First-principles data

formula & space group & case & method & result \\
\hline
cubic SnSrO$_{3}$ & - & - & GGA-PBE & lowest optical phonon frequency at Γ (imaginary shown as negative) 54.68 cm-1; orientationally averaged electronic relative permittivity ε$_{r}$,∞ 4.423; static refractive index n(0) averaged over directions 2.103; birefringence Δn (n$_{e}$ − n$_{o}$) 0.000 \\
Mn$_{3}$RuSr$_{8}$O$_{16}$ & I4/mmm & - & PBE+U & highest spin magnetic moment among all atomic sites 3.560 μB \\
Ga$_{2}$InP$_{3}$ & P3m1 & - & WC & hole eff. mass (directional harmonic avg.) 0.191 m₀ \\
AuNiSi$_{4}$ & P4/mmm & at 1.5 GPa & GGA-PBE & unit-cell parameter a 3.893 Å; unit-cell parameter c 6.195 Å; calculated density 6.510 g cm⁻³; average nearest-neighbor distance 2.414 Å; d$_{min}$(Au–first shell) 2.607 Å; first-shell Au bond distance (max.) 2.607 Å \\
Al$_{2}$ScYO$_{6}$ & P-3m1 & - & GGA-PBE & CBM effective mass 0.42 m₀ \\
ordered W$_{0.75}$Mo$_{0.25}$S$_{1.75}$Se$_{0.25}$ & P3m1 & - & PBE+D3(BJ) & ΔH$_{f}$ -0.93 eV/atom \\
ordered Ba$_{0.5}$Sr$_{0.5}$ZrO$_{3}$ & P4/mmm & +2% biaxial strain in the (001) plane & BLYP & theoretical electronic band gap 3.19 eV \\
RuZrSr$_{2}$O$_{6}$ & C2/m & +3% uniaxial strain along [100] & MACE-MPA-0 (machine-learned potential) & mean atomic volume 13.6 Å³/atom \\